Calculated properties

Task: estimate the DFT (PBEsol) result for FeNiPdPt (R3m, no. 160).
Answer: unit-cell edge length a 2.674 angstrom, lattice parameter c 25.44 angstrom, calculated density 13.16 g cm⁻³, avg. NN distance rNN 2.617 angstrom and shortest interatomic distance d_min 2.612 angstrom

Task: estimate the r2SCAN meta-GGA result for AgAl4Au2Pt (P2_1, no. 4) (remark: doubtful: the k-mesh, or the interpolation on it, may be too coarse).
Answer: unit-cell edge length a 5.942 angstrom, unit-cell edge length b 6.368 angstrom and lattice parameter c 7.106 angstrom